Within r2SCAN, La2Ir3PdSn4 (space group P-4m2) is found to have an imaginary part of the interband dielectric function at 0.5 eV of 58, an imaginary part of the interband dielectric function at 0.75 eV of 52, an imaginary part of the interband dielectric function at 1 eV of 39, an imaginary part of the interband dielectric function at 1.25 eV of 25, an imaginary part of the interband dielectric function at 1.5 eV of 15 and an imaginary part of the interband dielectric function at 2 eV of 12.

Within r2SCAN, Ba3YBi2O9 (space group P-3m1) is found to have an imaginary part of the interband dielectric function at 0.5 eV of 0.00, an imaginary part of the interband dielectric function at 0.75 eV of 0.00, an imaginary part of the interband dielectric function at 1 eV of 0.00, an imaginary part of the interband dielectric function at 1.25 eV of 0.02, an imaginary part of the interband dielectric function at 1.5 eV of 0.86 and an imaginary part of the interband dielectric function at 2 eV of 1.3.

Sr2AuZn4Ga3 (space group P-4m2) was studied in r2SCAN, where its imaginary part of the interband dielectric function at 3 eV equals 9.1 and its imaginary part of the interband dielectric function at 5 eV equals 5.4.

La4ScZn (space group P4/mmm) was studied in r2SCAN, where its imaginary part of the interband dielectric function at 0.5 eV equals 58, its imaginary part of the interband dielectric function at 0.75 eV equals 51, its imaginary part of the interband dielectric function at 1 eV equals 39, its imaginary part of the interband dielectric function at 1.25 eV equals 39, its imaginary part of the interband dielectric function at 1.5 eV equals 33 and its imaginary part of the interband dielectric function at 2 eV equals 22.

Within r2SCAN, LaNi3 (space group R-3m) is found to have an imaginary part of the interband dielectric function at 3 eV of 16 and an imaginary part of the interband dielectric function at 5 eV of 8.7.

Within r2SCAN+rVV10, BaMgSnSb2 (space group Cmc21) is found to have an imaginary part of the interband dielectric function at 0.5 eV of 0.70, an imaginary part of the interband dielectric function at 0.75 eV of 4.2, an imaginary part of the interband dielectric function at 1 eV of 21, an imaginary part of the interband dielectric function at 1.25 eV of 31, an imaginary part of the interband dielectric function at 1.5 eV of 18 and an imaginary part of the interband dielectric function at 2 eV of 17.

Within r2SCAN, Sc4PdPt2Au (space group R-3m) is found to have an imaginary part of the interband dielectric function at 3 eV of 3.8 and an imaginary part of the interband dielectric function at 5 eV of 15.

CaAu4Al3 (space group P4/mmm) was studied in r2SCAN, where its imaginary part of the interband dielectric function at 3 eV equals 6.3 and its imaginary part of the interband dielectric function at 5 eV equals 4.1.

La2Mg3Ni2Ga (space group Cm) was studied in r2SCAN, where its imaginary part of the interband dielectric function at 0.5 eV equals 70, its imaginary part of the interband dielectric function at 0.75 eV equals 45, its imaginary part of the interband dielectric function at 1 eV equals 32, its imaginary part of the interband dielectric function at 1.25 eV equals 23, its imaginary part of the interband dielectric function at 1.5 eV equals 26 and its imaginary part of the interband dielectric function at 2 eV equals 26.

Ca3Zn2Ge3 (space group Cmcm) was studied in r2SCAN, where its imaginary part of the interband dielectric function at 0.5 eV equals 6.2, its imaginary part of the interband dielectric function at 0.75 eV equals 10, its imaginary part of the interband dielectric function at 1 eV equals 18, its imaginary part of the interband dielectric function at 1.25 eV equals 15, its imaginary part of the interband dielectric function at 1.5 eV equals 17 and its imaginary part of the interband dielectric function at 2 eV equals 27.

Within r2SCAN, Zr2Ni2Ga (space group Immm) is found to have an imaginary part of the interband dielectric function at 0.5 eV of 73, an imaginary part of the interband dielectric function at 0.75 eV of 57, an imaginary part of the interband dielectric function at 1 eV of 46, an imaginary part of the interband dielectric function at 1.25 eV of 32, an imaginary part of the interband dielectric function at 1.5 eV of 24 and an imaginary part of the interband dielectric function at 2 eV of 17.

TaNb2C2 (space group Immm) was studied in r2SCAN, where its imaginary part of the interband dielectric function at 0.5 eV equals 31, its imaginary part of the interband dielectric function at 0.75 eV equals 27, its imaginary part of the interband dielectric function at 1 eV equals 23, its imaginary part of the interband dielectric function at 1.25 eV equals 23, its imaginary part of the interband dielectric function at 1.5 eV equals 24 and its imaginary part of the interband dielectric function at 2 eV equals 22.

Within r2SCAN, Mg2Pd2Zn3 (space group C2/m) is found to have an imaginary part of the interband dielectric function at 0.5 eV of 74, an imaginary part of the interband dielectric function at 0.75 eV of 43, an imaginary part of the interband dielectric function at 1 eV of 27, an imaginary part of the interband dielectric function at 1.25 eV of 21, an imaginary part of the interband dielectric function at 1.5 eV of 15 and an imaginary part of the interband dielectric function at 2 eV of 7.9.

Mg3Zn2As4 (space group C2/m) was studied in r2SCAN, where its imaginary part of the interband dielectric function at 3 eV equals 15 and its imaginary part of the interband dielectric function at 5 eV equals 14.

Sc3VRu4 (space group P4/mmm) was studied in r2SCAN, where its imaginary part of the interband dielectric function at 3 eV equals 21 and its imaginary part of the interband dielectric function at 5 eV equals 13.

Within r2SCAN, Sc5Cu2Al4 (space group Pbam) is found to have an imaginary part of the interband dielectric function at 3 eV of 12 and an imaginary part of the interband dielectric function at 5 eV of 7.9.

Hf3Pd4In (space group P4/mmm) was studied in r2SCAN, where its imaginary part of the interband dielectric function at 0.5 eV equals 67, its imaginary part of the interband dielectric function at 0.75 eV equals 46, its imaginary part of the interband dielectric function at 1 eV equals 26, its imaginary part of the interband dielectric function at 1.25 eV equals 21, its imaginary part of the interband dielectric function at 1.5 eV equals 15 and its imaginary part of the interband dielectric function at 2 eV equals 8.9.

Within r2SCAN, Y2Ag (space group Pnma) is found to have an imaginary part of the interband dielectric function at 0.5 eV of 50, an imaginary part of the interband dielectric function at 0.75 eV of 33, an imaginary part of the interband dielectric function at 1 eV of 32, an imaginary part of the interband dielectric function at 1.25 eV of 24, an imaginary part of the interband dielectric function at 1.5 eV of 25 and an imaginary part of the interband dielectric function at 2 eV of 15.

Within r2SCAN, YbAg2 (space group I4/mmm) is found to have an imaginary part of the interband dielectric function at 3 eV of 6.2 and an imaginary part of the interband dielectric function at 5 eV of 5.8.

Within r2SCAN, ordered Ba0.5Sr0.5Mg (space group Cm) is found to have an imaginary part of the interband dielectric function at 0.5 eV of 63, an imaginary part of the interband dielectric function at 0.75 eV of 45, an imaginary part of the interband dielectric function at 1 eV of 33, an imaginary part of the interband dielectric function at 1.25 eV of 19, an imaginary part of the interband dielectric function at 1.5 eV of 15 and an imaginary part of the interband dielectric function at 2 eV of 9.7.

Sc3Pd4Al2 (space group P-3m1) was studied in r2SCAN, where its imaginary part of the interband dielectric function at 0.5 eV equals 103, its imaginary part of the interband dielectric function at 0.75 eV equals 71, its imaginary part of the interband dielectric function at 1 eV equals 38, its imaginary part of the interband dielectric function at 1.25 eV equals 32, its imaginary part of the interband dielectric function at 1.5 eV equals 20 and its imaginary part of the interband dielectric function at 2 eV equals 11.

Within r2SCAN, LiSr4Ag3 (space group Pmm2) is found to have an imaginary part of the interband dielectric function at 0.5 eV of 64, an imaginary part of the interband dielectric function at 0.75 eV of 46, an imaginary part of the interband dielectric function at 1 eV of 25, an imaginary part of the interband dielectric function at 1.25 eV of 17, an imaginary part of the interband dielectric function at 1.5 eV of 14 and an imaginary part of the interband dielectric function at 2 eV of 5.7.

YCoZn4 (space group F-43m) was studied in r2SCAN, where its imaginary part of the interband dielectric function at 0.5 eV equals 4.9, its imaginary part of the interband dielectric function at 0.75 eV equals 26, its imaginary part of the interband dielectric function at 1 eV equals 47, its imaginary part of the interband dielectric function at 1.25 eV equals 49, its imaginary part of the interband dielectric function at 1.5 eV equals 37 and its imaginary part of the interband dielectric function at 2 eV equals 30.

Ba4Bi5As2 (space group P2/m) was studied in r2SCAN+rVV10, where its imaginary part of the interband dielectric function at 0.5 eV equals 60, its imaginary part of the interband dielectric function at 0.75 eV equals 32, its imaginary part of the interband dielectric function at 1 eV equals 20, its imaginary part of the interband dielectric function at 1.25 eV equals 18, its imaginary part of the interband dielectric function at 1.5 eV equals 13 and its imaginary part of the interband dielectric function at 2 eV equals 9.4.

Mg2Pd5Te (space group Pbam) was studied in r2SCAN, where its imaginary part of the interband dielectric function at 0.5 eV equals 68, its imaginary part of the interband dielectric function at 0.75 eV equals 37, its imaginary part of the interband dielectric function at 1 eV equals 29, its imaginary part of the interband dielectric function at 1.25 eV equals 23, its imaginary part of the interband dielectric function at 1.5 eV equals 24 and its imaginary part of the interband dielectric function at 2 eV equals 20.

Within r2SCAN, La3TeO7 (space group Cmcm) is found to have an imaginary part of the interband dielectric function at 3 eV of 1.6 and an imaginary part of the interband dielectric function at 5 eV of 0.79.

Li4La3Ge4 (space group Immm) was studied in r2SCAN, where its imaginary part of the interband dielectric function at 3 eV equals 15 and its imaginary part of the interband dielectric function at 5 eV equals 9.3.

Ti2Au8Al (space group Immm) was studied in r2SCAN, where its imaginary part of the interband dielectric function at 0.5 eV equals 60, its imaginary part of the interband dielectric function at 0.75 eV equals 48, its imaginary part of the interband dielectric function at 1 eV equals 39, its imaginary part of the interband dielectric function at 1.25 eV equals 35, its imaginary part of the interband dielectric function at 1.5 eV equals 24 and its imaginary part of the interband dielectric function at 2 eV equals 19.

Y2TiPd3Ga4 (space group P-4m2) was studied in r2SCAN, where its imaginary part of the interband dielectric function at 3 eV equals 7.9 and its imaginary part of the interband dielectric function at 5 eV equals 6.7.

La2Pd3PtIn2 (space group P3m1) was studied in r2SCAN, where its imaginary part of the interband dielectric function at 0.5 eV equals 89, its imaginary part of the interband dielectric function at 0.75 eV equals 43, its imaginary part of the interband dielectric function at 1 eV equals 24, its imaginary part of the interband dielectric function at 1.25 eV equals 16, its imaginary part of the interband dielectric function at 1.5 eV equals 13 and its imaginary part of the interband dielectric function at 2 eV equals 7.5.

ScZn4 (space group I4/mmm) was studied in r2SCAN, where its imaginary part of the interband dielectric function at 3 eV equals 17 and its imaginary part of the interband dielectric function at 5 eV equals 5.3.

CsSn4O8 (space group I4/m) was studied in r2SCAN, where its imaginary part of the interband dielectric function at 0.5 eV equals 12, its imaginary part of the interband dielectric function at 0.75 eV equals 3.6, its imaginary part of the interband dielectric function at 1 eV equals 1.2, its imaginary part of the interband dielectric function at 1.25 eV equals 0.48, its imaginary part of the interband dielectric function at 1.5 eV equals 0.21 and its imaginary part of the interband dielectric function at 2 eV equals 0.14.